Simulation summary

An ultrathin sheet of ordered WS0.5Se1.5 in P2_1/m (layer number N = 1) was studied in HSE06@PBE (remark: doubtful), where its EA equals 3.04 eV.
a PbZnO2(010) slab in P2_1/m (film thickness 16.5 Å) was studied in SCAN (remark: doubtful: the cells may differ in a second way, such as a distortion that only some of them made, so their differences needn't come from the stated change), where its EA equals 3.08 eV.
Within DFT-LDA, an ordered Si0.5Sn0.5(010) slab in Imm2 (4.2 Å thick hydrogen-passivated film) is found to have an EA of 3.94 eV.
Within HSE06@PBE, a HgAs2O6(11-20) slab in P-31m (film thickness 7.4 Å) is found to have an EA of 4.77 eV.
The (100) surface of SnGeO4 in I-4m2 (5.9 Å film) was studied in RPBE, where its EA equals 4.80 eV.
An ultrathin sheet of Bi2Te2Se in R-3m (layer number N = 1) was studied in DFT-LDA, where its EA equals 4.67 eV.
Within HSE06@PBE, a sheet of ZrSSe in P3m1 (2 layers) (remark: doubtful) is found to have an EA of 4.82 eV.
Within r2SCAN meta-GGA, the (101) surface of LiCuS in P42/mmc (6.4 Å film) is found to have an EA of 2.32 eV.